formula, space group, functional, energy of mixing from Sn2Bi2Te5 and Sn2Bi2S5 in the Cm structure [meV/atom]
Sn₂Bi₂TeS₄, Cm, DFT-LDA, -0.754